First-principles data

## HfTaMoIr (space group F-43m)
r2SCAN results
stiffness coefficient c11: 449 GPa
stiffness coefficient c12: 133 GPa
stiffness coefficient c44: 95.9 GPa

## K3Pb2Cl8 (space group P-1)
r²SCAN+rVV10 results
stiffness coefficient c44: 4.1 GPa
stiffness coefficient c55: 5.5 GPa
stiffness coefficient c66: 7.9 GPa
stiffness coefficient c14: -1.6 GPa
stiffness coefficient c15: -0.2 GPa
stiffness coefficient c16: 0.5 GPa

## In2Rh3O8 (space group C2/m)
r2SCAN results
stiffness coefficient c46: -3.2 GPa

## Sr3Ni2Sn4 (space group C2/m)
r2SCAN results
stiffness coefficient c11: 67.2 GPa
stiffness coefficient c12: 39.3 GPa
stiffness coefficient c13: 31.2 GPa
stiffness coefficient c22: 114 GPa
stiffness coefficient c23: 27.9 GPa
stiffness coefficient c33: 86.1 GPa

## C6H4BrNO (space group P21/c)
r²SCAN+rVV10 results
stiffness coefficient c46: 0.2 GPa

## Mg8NiZn2 (space group C2/m)
r2SCAN results
stiffness coefficient c44: 40.3 GPa
stiffness coefficient c55: 20.2 GPa
stiffness coefficient c66: 26.7 GPa
stiffness coefficient c15: -7.1 GPa
stiffness coefficient c25: -0.6 GPa
stiffness coefficient c35: 9.9 GPa

## CrRh4Pt (space group Pmmm)
r2SCAN results
stiffness coefficient c11: 451 GPa
stiffness coefficient c12: 176 GPa
stiffness coefficient c13: 114 GPa
stiffness coefficient c22: 374 GPa
stiffness coefficient c23: 188 GPa
stiffness coefficient c33: 456 GPa

## CsMo3Te3 (space group P63/m)
r²SCAN+rVV10 results
stiffness coefficient c11: 37.1 GPa
stiffness coefficient c12: 17.0 GPa
stiffness coefficient c13: 13.7 GPa
stiffness coefficient c33: 171 GPa
stiffness coefficient c44: 16.8 GPa

## Ca6Sn2Ge (space group P-62m)
r2SCAN results
stiffness coefficient c11: 70.2 GPa
stiffness coefficient c12: 25.6 GPa
stiffness coefficient c13: 19.2 GPa
stiffness coefficient c33: 71.0 GPa
stiffness coefficient c44: 30.2 GPa

## C9H6CrO3 (space group P21/m)
r²SCAN+rVV10 results
stiffness coefficient c11: 24.0 GPa
stiffness coefficient c12: 7.8 GPa
stiffness coefficient c13: 10.1 GPa
stiffness coefficient c22: 25.0 GPa
stiffness coefficient c23: 4.2 GPa
stiffness coefficient c33: 25.5 GPa

## Y6NiZn5 (space group Cmmm)
r2SCAN results
stiffness coefficient c44: 39.0 GPa
stiffness coefficient c55: 43.3 GPa
stiffness coefficient c66: 25.5 GPa

## Sc11Ni4Al9 (space group Cmmm)
r2SCAN results
stiffness coefficient c44: 71.8 GPa
stiffness coefficient c55: 77.3 GPa
stiffness coefficient c66: 59.7 GPa

## Be2SeS (space group I-42d)
r2SCAN results
stiffness coefficient c11: 149 GPa
stiffness coefficient c12: 57.4 GPa
stiffness coefficient c13: 57.8 GPa
stiffness coefficient c33: 149 GPa
stiffness coefficient c44: 78.7 GPa
stiffness coefficient c66: 78.3 GPa

## Y2Ni4Ge3P (space group P4mm)
r2SCAN results
stiffness coefficient c11: 230 GPa
stiffness coefficient c12: 65.5 GPa
stiffness coefficient c13: 102 GPa
stiffness coefficient c33: 213 GPa
stiffness coefficient c44: 74.2 GPa
stiffness coefficient c66: 47.8 GPa

## BaRhPtIn2 (space group P4/nmm)
r2SCAN results
stiffness coefficient c11: 115 GPa
stiffness coefficient c12: 59.0 GPa
stiffness coefficient c13: 69.9 GPa
stiffness coefficient c33: 116 GPa
stiffness coefficient c44: 17.3 GPa
stiffness coefficient c66: 21.9 GPa

## BaNb2F12 (space group P1)
r2SCAN results
stiffness coefficient c44: 13.6 GPa
stiffness coefficient c55: 8.0 GPa
stiffness coefficient c66: 4.4 GPa
stiffness coefficient c14: -1.4 GPa
stiffness coefficient c15: 4.3 GPa
stiffness coefficient c16: 0.0 GPa

## Sc2ZrO (space group Cmmm)
r2SCAN results
stiffness coefficient c11: 148 GPa
stiffness coefficient c12: 81.0 GPa
stiffness coefficient c13: 61.0 GPa
stiffness coefficient c22: 181 GPa
stiffness coefficient c23: 51.0 GPa
stiffness coefficient c33: 199 GPa

## Na2Si3O7 (space group C2/c)
r2SCAN results
stiffness coefficient c44: 73.1 GPa
stiffness coefficient c55: 46.3 GPa
stiffness coefficient c66: 76.5 GPa
stiffness coefficient c15: -20.1 GPa
stiffness coefficient c25: 16.2 GPa
stiffness coefficient c35: -10.3 GPa

## AuSn4Se2S (space group P2/m)
r²SCAN+rVV10 results
stiffness coefficient c44: 37.3 GPa
stiffness coefficient c55: 38.0 GPa
stiffness coefficient c66: 24.8 GPa
stiffness coefficient c15: -17.4 GPa
stiffness coefficient c25: 24.0 GPa
stiffness coefficient c35: -0.7 GPa

## Mo2NiB2 (space group Immm)
r2SCAN results
stiffness coefficient c44: 199 GPa
stiffness coefficient c55: 249 GPa
stiffness coefficient c66: 199 GPa

## Ba2SnS5 (space group P21/c)
r²SCAN+rVV10 results
stiffness coefficient c11: 67.4 GPa
stiffness coefficient c12: 27.2 GPa
stiffness coefficient c13: 24.5 GPa
stiffness coefficient c22: 42.7 GPa
stiffness coefficient c23: 27.4 GPa
stiffness coefficient c33: 76.7 GPa

## RhCuZn6 (space group Pmm2)
r2SCAN results
stiffness coefficient c44: 34.0 GPa
stiffness coefficient c55: 58.4 GPa
stiffness coefficient c66: 40.4 GPa

## Y2MgRh (space group P4/mmm)
r2SCAN results
stiffness coefficient c11: 108 GPa
stiffness coefficient c12: 51.7 GPa
stiffness coefficient c13: 49.8 GPa
stiffness coefficient c33: 53.9 GPa
stiffness coefficient c44: 31.3 GPa
stiffness coefficient c66: 23.3 GPa

## Dy4CoCd (space group F-43m)
r2SCAN results
stiffness coefficient c11: 94.3 GPa
stiffness coefficient c12: 44.6 GPa
stiffness coefficient c44: 28.4 GPa

## Bi3Se4 (space group Cmmm)
r²SCAN+rVV10 results
stiffness coefficient c11: 49.5 GPa
stiffness coefficient c12: 19.6 GPa
stiffness coefficient c13: 61.1 GPa
stiffness coefficient c22: 118 GPa
stiffness coefficient c23: 21.1 GPa
stiffness coefficient c33: 68.8 GPa

## Na3NpO4 (space group Fmmm)
r2SCAN results
stiffness coefficient c44: 46.4 GPa
stiffness coefficient c55: 51.0 GPa
stiffness coefficient c66: 25.5 GPa

## Bi4CoFe3O12 (space group P1)
r²SCAN+U results
stiffness coefficient c45: -4.3 GPa
stiffness coefficient c46: 0.6 GPa
stiffness coefficient c56: 23.3 GPa

## YFeO4 (space group I41/amd)
r²SCAN+U results
stiffness coefficient c11: 217 GPa
stiffness coefficient c12: 30.0 GPa
stiffness coefficient c13: 93.6 GPa
stiffness coefficient c33: 331 GPa
stiffness coefficient c44: 38.2 GPa
stiffness coefficient c66: 13.4 GPa

## V12Si3As (space group Pmmm)
r2SCAN results
stiffness coefficient c44: 77.3 GPa
stiffness coefficient c55: 78.8 GPa
stiffness coefficient c66: 86.4 GPa

## K2U3O8(IO3)4 (space group P-1)
r2SCAN results
stiffness coefficient c44: 19.6 GPa
stiffness coefficient c55: 20.6 GPa
stiffness coefficient c66: 16.6 GPa
stiffness coefficient c14: -5.7 GPa
stiffness coefficient c15: -6.5 GPa
stiffness coefficient c16: 5.1 GPa

## Ba2SnAs2 (space group P21/c)
r²SCAN+rVV10 results
stiffness coefficient c44: 17.9 GPa
stiffness coefficient c55: 19.9 GPa
stiffness coefficient c66: 29.8 GPa
stiffness coefficient c15: 1.2 GPa
stiffness coefficient c25: -8.6 GPa
stiffness coefficient c35: 12.8 GPa

## C26H16CuN4O4 (space group P-1)
r²SCAN+rVV10 results
stiffness coefficient c24: -1.1 GPa
stiffness coefficient c25: -0.3 GPa
stiffness coefficient c26: -29.7 GPa
stiffness coefficient c34: 4.7 GPa
stiffness coefficient c35: 18.4 GPa
stiffness coefficient c36: 3.8 GPa